According to rev-vdW-DF2 on r²SCAN+rVV10 geometries, the reaction Si-CH3 + HF → Si-F + CH4 of one molecule with one Si-CH3 bond in OSG network (SiCOH) of composition Si22C22O33H66 with as many CH3 groups as silicon atoms (attack on Si bonded to 3 O and 1 C, cleaving one typical 1.84 Å bond to C that carries 3 H and 1 Si, at 110°, 111° and 112° to that bond) (remark: the same calculation in r2SCAN+rVV10 missed its lab check on reaction energies; the glass is a bond-switching model) has a reaction energy ΔE (from the isolated molecule and bare glass, byproduct released as gas, negative if favorable) of -1.50 eV. According to r²SCAN+rVV10//rev-vdW-DF2, gaseous GaC4Cl2H10NO in the saturated vapor over solid Ga2(dmae)2Cl4 (2 formula units per primitive cell of the P21/c molecular crystal) (remark: the same calculation in rev-vdW-DF2 missed its lab check on differences between like compounds; melting and decomposition are ignored) has a yi at T_sat(1 Torr) of 0.31. According to TASK, oxygen interstitial near the heterointerface of an amorphous SiO2 film on amorphous InGaZnO4 (z = 3.0 Å into a-InGaZnO4 (z = 0 at interface 2), bonding neighbors: q = +1, 1 In + 1 O, and q = -2, 3 In) (remark: one site in one model; shallow levels aren't counted; includes a wider rearrangement of the stack; its depth differs with its charge) has a q(EF = E_VBM), a-InGaZnO4 of 1 e and a q at EF = E_CBM of amorphous InGaZnO4 of -2 e. According to HSE06, Sc_i in Si (net spin moment: 0 μB for charge +3, 1 μB for charge +2) (remark: such values missed their lab check) has a relaxation energy in charge state +3, from the equilibrium geometry of charge state +2 of 0.06 eV, a Huang–Rhys factor in charge state +3, starting from the geometry of charge state +2 of 2.0, an effective vibrational energy ħΩ of the charge +3 state along the +3/+2 configuration coordinate of 30 meV, a relaxation energy in charge state +2, from the equilibrium geometry of charge state +3 of 0.06 eV, a Huang–Rhys factor in charge state +2, starting from the geometry of charge state +3 of 2.0 and an effective vibrational energy ħΩ of the charge +2 state along the +3/+2 configuration coordinate of 30 meV. According to ωB97M-V//ωB97X-D3(BJ), neutral loss of H2O on electron ionization of gaseous AlCl(OH2) (products: AlCl⁺ + H2O + 2 e⁻) (remark: not checked against measurements) has a 0 K thermochemical threshold energy of 9.60 eV. At the r²SCAN with HSE06 band edges + a polaron self-interaction correction level, La_Zr in ordered Hf0.5Zr0.5O2 (Cmmm, No. 65) (at the chemical-potential limit giving the lowest formation energy, Δμ(La) = -8.08 eV, Δμ(Zr) = -9.04 eV (elemental references)) (remark: the host itself is unstable; the chemical potentials are unsure; not checked against measurements) shows a defect formation energy of the 0 charge state for EF at the valence band edge of 3.14 eV. According to r²SCAN with semicore states, an In atom (bonded to 5 O at 2.10 to 2.24 Å) in amorphous indium-gallium oxide (3:1 In:Ga) (non-defective cell, melt-quench realization 2) (remark: such values missed their lab check, which had only other elements; a learned potential made the glass) has a ¹¹⁵In quadrupolar coupling constant C_Q of 297 MHz. At the r²SCAN+rVV10 level, ZnMe2 adsorbed on fluorinated bixbyite In2O3(111), with 10.1 F per nm² (molecularly adsorbed at 0.56 per nm²) (remark: the gap nearly closes, so it's sensitive to the cell and method; one of several forms of this termination; at best metastable, as a reacted form is lower in r2SCAN+rVV10) shows a nonlocal correlation contribution to the adsorption energy (dispersion) of -0.27 eV.